DFT results

| Compound | Space group | Case | Functional | Result |
|---|---|---|---|---|
| ordered Cs0.5K0.25Rb0.25Mg0.5Cd0.5Sb | Fmm2, #42 | -1.2% uniaxial strain along [100] | TASK | hole effective mass (harmonic mean over directions) 0.463 m0 |
| Sr2LuInTe4 | P2/m, #10 | at 1 GPa | DFT-r2SCAN | distance from indium to the furthest atom in its first coordination sphere 3.268 Å; relative volume change -2.544 % |